DFT results

| compound | space group | case | theory | lowest ω_opt(Γ) (< 0 if imaginary) [1/cm] |
|---|---|---|---|---|
| Mg1 Pb3 Se2 Te2 | R3m, no. 160 | - | PET-OMat-S (machine-learned potential) | 33.46 |
| C5H5BrClN | Pca21, no. 29 | at 0.5 GPa | PET-OMat-S+D3(BJ) (machine-learned potential) | 23.55 |